Simulation summary

At the LAK on r²SCAN geometries level, an In atom (bonded to 6 O; 3.08 Å from the defect) at interstitial H (charge -1; as a hydroxyl; nearest metals Ga at 2.4 Å, Ga at 2.4 Å, Ga at 2.5 Å, In at 2.6 Å and Ga at 3.1 Å) in a-InGaO (In:Ga = 1:2) (remark: such values missed their lab check, which had only other elements; a learned potential made the glass; metals trap two of the electrons, and in HSE06 such forms are almost never as stable as charge +1; includes a lasting rearrangement of the glass; the sign means little, as η is near 1) shows a ¹¹⁵In quadrupolar coupling constant C_Q of 232 MHz. According to LAK on r²SCAN geometries, an In atom (bonded to 6 O; 3.53 Å from the defect) at interstitial H (charge -1; as a hydroxyl; nearest metals Ga at 2.4 Å, Ga at 2.5 Å, In at 3.1 Å, Ga at 3.3 Å and Ga at 3.3 Å) in amorphous In-Ga-Zn oxide (In:Ga:Zn = 1:2:1) (remark: such values missed their lab check, which had only other elements; a learned potential made the glass; metals trap two of the electrons, and in HSE06 such forms are almost never as stable as charge +1; includes a lasting rearrangement of the glass) has a ¹¹⁵In quadrupolar coupling constant C_Q of -200 MHz. According to HSE06 on r²SCAN geometries, an In atom (bonded to 5 O at 2.04 to 2.30 Å) in a-InGaO (In:Ga = 3:1) (defect-free, quenched sample 8) (remark: such values missed their lab check, which had only other elements; a learned potential made the glass) has a ¹¹⁵In quadrupolar coupling constant C_Q of -338 MHz. According to r2SCAN, an In atom (with a share of the trapped electrons; neighbours O at 2.15, 2.21, 2.28, 2.31 and 2.34 Å; nearest metal Zn at 2.74 Å; 1.95 Å from the defect) at an O vacancy (charge 0; the missing O was bonded to 3 In and 2 Zn; nearest metals Zn at 1.6 Å, In at 1.9 Å, In at 2.4 Å, Zn at 2.4 Å and In at 2.7 Å) in a-InZnO (In:Zn = 1:2) (remark: such values missed their lab check, which had only other elements; a learned potential made the glass; includes a lasting rearrangement of the glass) has a ¹¹⁵In quadrupolar coupling constant C_Q of -154 MHz and a quadrupolar asymmetry parameter η_Q of 0.26.